First-principles data

[rev-vdW-DF2] surface step PtF6* + Al* → PtF5* + AlF* on the (111) face of platinum (remark: this method missed its lab check; a lower minimum lies just before the saddle; no saddle was found on the path; the top lies below the separated reactants or products): barrier along the proposed path, relative to the separately adsorbed reactants = -0.28 eV
[r2SCAN+rVV10//rev-vdW-DF2] reaction Hf(NH)F3* + H* → Hf(NH)F2* + HF* on the Hf/N-terminated HfN(100) surface (remark: the same calculation in rev-vdW-DF2 missed its lab check; freeing the products takes more than this barrier; a much lower path may exist; no saddle, and the path may rise further; a reactant or product has no intact minimum): barrier along the proposed path, relative to the separately adsorbed reactants = 3.45 eV
[r2SCAN+rVV10//rev-vdW-DF2] reaction ScCl3* + SiH3* → ScCl2* + SiH3Cl* on Sc/Si-terminated ScSi(010) (axes c < a < b) (remark: the same calculation in rev-vdW-DF2 missed its lab check; no saddle was found on the path): barrier along the proposed path, relative to the separately adsorbed reactants = 2.45 eV
[RPBE//rev-vdW-DF2] Mo(NH2)I2(a) + H(a) → Mo(NH2)I(a) + HI(a) step on a β-Mo2N(001) slab with both Mo and N in the terminating layer (remark: the program warned about an electronic state; no saddle, and the path may rise further): barrier along the proposed path, relative to the separately adsorbed reactants = 1.77 eV
[optB88-vdW//rev-vdW-DF2] the reaction Ni(tmeda)Cl2* + Al* → Ni(tmeda)Cl* + AlCl* on Ni(111), tmeda: tetramethylethylenediamine (remark: the same calculation in rev-vdW-DF2 missed its lab check; no saddle was found on the path; further bonds break past the saddle): barrier along the proposed path, relative to the separately adsorbed reactants = 0.05 eV
[RPBE//rev-vdW-DF2] surface step MoBr2* + H* ⟶ MoBr* + HBr* on Mo5Si3(110) terminated by Si (remark: no saddle, and the path may rise further; the top lies below the separated reactants or products): barrier along the proposed path, relative to the separately adsorbed reactants = 2.10 eV
[rev-vdW-DF2] reaction CuI* + H* → Cu* + HI* on Al/Cu-terminated η2-CuAl(001) (axes b < c < a) (remark: this method missed its lab check; no saddle, and the path may rise further): barrier along the proposed path, relative to the separately adsorbed reactants = 2.08 eV
[RPBE//rev-vdW-DF2] the reaction Al(C2H5)3Cl* + RuCl3* → Al(C2H5)2Cl* + Ru(C2H5)Cl3* on Al/Ru-terminated RuAl(110) (remark: a bond is so stretched that an adsorbate may be little more than its pieces; the barrier may be far too high, as the path may not begin at the reactant's lowest pose; no saddle, as the path falls straight to the products): barrier along the proposed path, relative to the separately adsorbed reactants = 0.27 eV